1. BiSbTe3, freestanding sheet, +1.5% uniaxial strain in its plane, at right angles to a shortest lattice vector, other dimensions held: HSE06@PBE CBM depth below vacuum 4.20 eV
2. AlIn4GaTe3Se3, freestanding sheet, -0.75% biaxial strain in its plane: r2SCAN (remark: doubtful) CBM depth below vacuum 3.67 eV
3. cadmium(II) iodide, freestanding sheet: HSE06 CBM depth below vacuum 3.64 eV
4. Si3H, freestanding sheet, +1% biaxial strain in its plane: r2SCAN CBM depth below vacuum 3.80 eV
5. germanium monotelluride, freestanding sheet: HSE06@PBE CBM depth below vacuum 3.17 eV
6. SnPtS3Se, sheet: LDA (remark: doubtful) CBM depth below vacuum 5.14 eV
7. HfSSe, freestanding sheet, +1.6% uniaxial strain along a shortest lattice vector: PBEsol (remark: doubtful) CBM depth below vacuum 5.01 eV
8. AlBSb2, freestanding sheet: PBEsol+SOC CBM depth below vacuum 4.20 eV
9. BiSbS3, freestanding sheet: PBE CBM depth below vacuum 5.18 eV
10. ordered Hf0.5Zr0.5S2, freestanding sheet, +3.6% uniaxial strain along a shortest lattice vector, other dimensions held: HSE06@PBE CBM depth below vacuum 4.73 eV
11. mercury(II) iodide, freestanding sheet: PBE CBM depth below vacuum 4.72 eV
12. ordered Hf0.5Zr0.5Sn2S6, freestanding sheet: PBE0@PBE CBM depth below vacuum 5.03 eV
13. ordered W0.5Mo0.5S1.5Se0.5, freestanding sheet, +1.6% uniaxial strain in its plane, at right angles to a shortest lattice vector: PBE0@PBE (remark: doubtful) CBM depth below vacuum 3.68 eV
14. In2TeSe, sheet, -1.5% biaxial strain in its plane: LDA (remark: doubtful) CBM depth below vacuum 4.51 eV
15. Bi3SbSe2Te4, sheet: PBEsol (remark: doubtful) CBM depth below vacuum 4.82 eV
16. HfZrTiS6, sheet: HSE03 CBM depth below vacuum 5.24 eV
17. BiSbSe3, sheet: PBEsol CBM depth below vacuum 5.05 eV
18. LiBiCl4, freestanding sheet: LDA CBM depth below vacuum 4.62 eV
19. gallium(II) sulfide, freestanding sheet: r2SCAN CBM depth below vacuum 3.64 eV
20. bismuth(III) selenide, freestanding sheet: PBEsol CBM depth below vacuum 5.10 eV
21. ordered W0.5Mo0.5S2, freestanding sheet: HSE06 CBM depth below vacuum 4.01 eV
22. ordered GaSe0.5S0.5, freestanding sheet, -2% biaxial strain in its plane: revPBE (remark: doubtful) CBM depth below vacuum 3.68 eV
23. ScGe2SbS5, sheet, +1% uniaxial strain along a shortest lattice vector: r2SCAN (remark: doubtful) CBM depth below vacuum 5.61 eV
24. Bi3SbTe6, freestanding sheet, +1.5% biaxial strain in its plane: PBE+D3(BJ) (remark: doubtful) CBM depth below vacuum 3.81 eV